Zr(CH3C(CH2)CH3)Cp2Cl adsorbed on Al-terminated D023-ZrAl3(110)
functional: rev-vdW-DF2
shortest bond from adsorbate C to surface Al: 2.08 Å
shortest bond from adsorbate Cl to surface Al: 2.40 Å
longest Zr-C bond length within the adsorbate: 2.58 Å
Zr-H bond length within the adsorbate: 2.32 Å
longest C-C bond length within the adsorbate: 1.52 Å
Zr-Cl bond length within the adsorbate: 2.69 Å